Simulation summary

[DFT-PBEsol] double perovskite La2CoMnO6 (010) surface (P21/c), 5.4 Å film: N(E) within ~0.2 eV of E_F = 0.521 states/eV per atom, spin polarisation in the vicinity of the Fermi level = -84.38 %, largest single-site spin moment (m_max) = 2.967 μ_B
[HISS] Hf2NiGeSi (C2/m), (010) surface, 7.7 Å film: N(E) within ~0.2 eV of E_F = 0.527 states/eV per atom